First-principles data

Task: estimate the r²SCAN + SOC result for n-type conduction in monoclinic NaSb (P2_1/c) (remark: The undoped crystal's own electrons and holes change the coefficient by 10 μV/K or more up to 10¹⁸ per cm³ at 600 K and up to 10¹⁹ at 900 K, and the second set's often at heavier doping and lower temperature too. Those values hang on the gap, and on giving electrons and holes the same relaxation time. r2SCAN usually makes a gap too narrow. HSE06 gives these bands a gap of 0.89 eV).
Answer: Seebeck coefficient at 300 K and a carrier concentration of 1e+18 cm⁻³ -422 μV K⁻¹, Seebeck coefficient at 300 K and a carrier concentration of 1e+19 cm⁻³ -233 μV K⁻¹, Seebeck coefficient at 300 K and a carrier concentration of 1e+20 cm⁻³ -96 μV K⁻¹ and Seebeck coefficient at 300 K and a carrier concentration of 1e+21 cm⁻³ -37 μV K⁻¹

Task: estimate the HSE06 + SOC result for holes in Ba2LaSbO6 (C2/m) (remark: The holes are so heavy that they may hop rather than move in bands, which the calculation assumes).
Answer: Seebeck coefficient at 300 K and a carrier concentration of 1e+18 cm⁻³ 802 μV K⁻¹, Seebeck coefficient at 300 K and a carrier concentration of 1e+19 cm⁻³ 603 μV K⁻¹, Seebeck coefficient at 300 K and a carrier concentration of 1e+20 cm⁻³ 405 μV K⁻¹ and Seebeck coefficient at 300 K and a carrier concentration of 1e+21 cm⁻³ 204 μV K⁻¹

Q: What does HSE06 + SOC give for holes in chalcopyrite BeGeN2?
A: The Seebeck coefficient at 300 K and a carrier concentration of 1e+18 cm⁻³ is 601 μV K⁻¹, the Seebeck coefficient at 300 K and a carrier concentration of 1e+19 cm⁻³ is 404 μV K⁻¹, the Seebeck coefficient at 300 K and a carrier concentration of 1e+20 cm⁻³ is 220 μV K⁻¹ and the Seebeck coefficient at 300 K and a carrier concentration of 1e+21 cm⁻³ is 81 μV K⁻¹.

Task: estimate the HSE06 + SOC result for electrons in AgHgSbSe2 (P21/m).
Answer: Seebeck coefficient at 300 K and a carrier concentration of 1e+18 cm⁻³ -600 μV K⁻¹, Seebeck coefficient at 300 K and a carrier concentration of 1e+19 cm⁻³ -407 μV K⁻¹, Seebeck coefficient at 300 K and a carrier concentration of 1e+20 cm⁻³ -229 μV K⁻¹ and Seebeck coefficient at 300 K and a carrier concentration of 1e+21 cm⁻³ -57 μV K⁻¹

Q: What does HSE06 + SOC give for holes in monoclinic Ag2SiS3 (Cc)?
A: The Seebeck coefficient at 300 K and a carrier concentration of 1e+18 cm⁻³ is 704 μV K⁻¹, the Seebeck coefficient at 300 K and a carrier concentration of 1e+19 cm⁻³ is 506 μV K⁻¹, the Seebeck coefficient at 300 K and a carrier concentration of 1e+20 cm⁻³ is 312 μV K⁻¹ and the Seebeck coefficient at 300 K and a carrier concentration of 1e+21 cm⁻³ is 137 μV K⁻¹.

Q: What does r²SCAN + SOC give for holes in rhombohedral ordered Ba0.5Sr0.5O (R-3m)?
A: The Seebeck coefficient at 300 K and a carrier concentration of 1e+18 cm⁻³ is 752 μV K⁻¹, the Seebeck coefficient at 300 K and a carrier concentration of 1e+19 cm⁻³ is 555 μV K⁻¹, the Seebeck coefficient at 300 K and a carrier concentration of 1e+20 cm⁻³ is 362 μV K⁻¹ and the Seebeck coefficient at 300 K and a carrier concentration of 1e+21 cm⁻³ is 196 μV K⁻¹.

Task: estimate the r²SCAN + SOC result for electrons in Zn2SnGeP4 (I-4).
Answer: Seebeck coefficient at 300 K and a carrier concentration of 1e+18 cm⁻³ -401 μV K⁻¹, Seebeck coefficient at 300 K and a carrier concentration of 1e+19 cm⁻³ -219 μV K⁻¹, Seebeck coefficient at 300 K and a carrier concentration of 1e+20 cm⁻³ -117 μV K⁻¹ and Seebeck coefficient at 300 K and a carrier concentration of 1e+21 cm⁻³ -61 μV K⁻¹

Q: What does r²SCAN + SOC give for n-type conduction in marcasite-type ruthenium diarsenide (remark: The undoped crystal's own electrons and holes change the coefficient by 10 μV/K or more up to 10¹⁸ per cm³ at 600 K and up to 10¹⁹ at 900 K, and the second set's often at heavier doping and lower temperature too. Those values hang on the gap, and on giving electrons and holes the same relaxation time. r2SCAN usually makes a gap too narrow. HSE06 gives these bands a gap of 0.97 eV)?
A: The Seebeck coefficient at 300 K and a carrier concentration of 1e+18 cm⁻³ is -543 μV K⁻¹, the Seebeck coefficient at 300 K and a carrier concentration of 1e+19 cm⁻³ is -346 μV K⁻¹, the Seebeck coefficient at 300 K and a carrier concentration of 1e+20 cm⁻³ is -162 μV K⁻¹ and the Seebeck coefficient at 300 K and a carrier concentration of 1e+21 cm⁻³ is -47 μV K⁻¹.

Q: What does r²SCAN + SOC give for n-type conduction in tetragonal Mg2ZnWN4 (I-42m)?
A: The Seebeck coefficient at 300 K and a carrier concentration of 1e+18 cm⁻³ is -471 μV K⁻¹, the Seebeck coefficient at 300 K and a carrier concentration of 1e+19 cm⁻³ is -275 μV K⁻¹, the Seebeck coefficient at 300 K and a carrier concentration of 1e+20 cm⁻³ is -103 μV K⁻¹ and the Seebeck coefficient at 300 K and a carrier concentration of 1e+21 cm⁻³ is -24 μV K⁻¹.

Q: What does HSE06 + SOC give for electrons in Sr2GeS4 (P21/m)?
A: The Seebeck coefficient at 300 K and a carrier concentration of 1e+18 cm⁻³ is -503 μV K⁻¹, the Seebeck coefficient at 300 K and a carrier concentration of 1e+19 cm⁻³ is -311 μV K⁻¹, the Seebeck coefficient at 300 K and a carrier concentration of 1e+20 cm⁻³ is -152 μV K⁻¹ and the Seebeck coefficient at 300 K and a carrier concentration of 1e+21 cm⁻³ is -46 μV K⁻¹.

Task: estimate the r²SCAN + SOC result for n-type conduction in tetragonal CaAu2F12 (P-4m2).
Answer: Seebeck coefficient at 300 K and a carrier concentration of 1e+18 cm⁻³ -585 μV K⁻¹, Seebeck coefficient at 300 K and a carrier concentration of 1e+19 cm⁻³ -389 μV K⁻¹, Seebeck coefficient at 300 K and a carrier concentration of 1e+20 cm⁻³ -209 μV K⁻¹ and Seebeck coefficient at 300 K and a carrier concentration of 1e+21 cm⁻³ -86 μV K⁻¹

Q: What does HSE06 + SOC give for n-type conduction in ilmenite-type lithium niobate?
A: The Seebeck coefficient at 300 K and a carrier concentration of 1e+18 cm⁻³ is -794 μV K⁻¹, the Seebeck coefficient at 300 K and a carrier concentration of 1e+19 cm⁻³ is -595 μV K⁻¹, the Seebeck coefficient at 300 K and a carrier concentration of 1e+20 cm⁻³ is -397 μV K⁻¹ and the Seebeck coefficient at 300 K and a carrier concentration of 1e+21 cm⁻³ is -199 μV K⁻¹.

Q: What does r²SCAN + SOC give for holes in tetragonal Pd5GaAs (P4/mmm) (remark: The undoped crystal's own electrons and holes change the coefficient by 10 μV/K or more up to 10²⁰ per cm³ at 300 K, up to 10²¹ at 600 K and up to 10²¹ at 900 K, and the second set's often at heavier doping and lower temperature too. Those values hang on the overlap, and on giving electrons and holes the same relaxation time. r2SCAN can close a real gap)?
A: The Seebeck coefficient at 300 K and a carrier concentration of 1e+18 cm⁻³ is 3 μV K⁻¹, the Seebeck coefficient at 300 K and a carrier concentration of 1e+19 cm⁻³ is 3 μV K⁻¹, the Seebeck coefficient at 300 K and a carrier concentration of 1e+20 cm⁻³ is 4 μV K⁻¹ and the Seebeck coefficient at 300 K and a carrier concentration of 1e+21 cm⁻³ is 7 μV K⁻¹.

Q: What does HSE06 + SOC give for holes in monoclinic InGa2Sb3 (Cc)?
A: The Seebeck coefficient at 300 K and a carrier concentration of 1e+18 cm⁻³ is 390 μV K⁻¹, the Seebeck coefficient at 300 K and a carrier concentration of 1e+19 cm⁻³ is 198 μV K⁻¹ and the Seebeck coefficient at 300 K and a carrier concentration of 1e+20 cm⁻³ is 65 μV K⁻¹.

Task: estimate the r²SCAN + SOC result for n-type conduction in tetragonal NH4GaF4 (ammonium tetrafluorogallate) (I4/mcm).
Answer: Seebeck coefficient at 300 K and a carrier concentration of 1e+18 cm⁻³ -410 μV K⁻¹, Seebeck coefficient at 300 K and a carrier concentration of 1e+19 cm⁻³ -218 μV K⁻¹ and Seebeck coefficient at 300 K and a carrier concentration of 1e+20 cm⁻³ -71 μV K⁻¹

Task: estimate the HSE06 + SOC result for electrons in La2AgCuO2S2 (P-4m2).
Answer: Seebeck coefficient at 300 K and a carrier concentration of 1e+18 cm⁻³ -368 μV K⁻¹, Seebeck coefficient at 300 K and a carrier concentration of 1e+19 cm⁻³ -182 μV K⁻¹ and Seebeck coefficient at 300 K and a carrier concentration of 1e+20 cm⁻³ -55 μV K⁻¹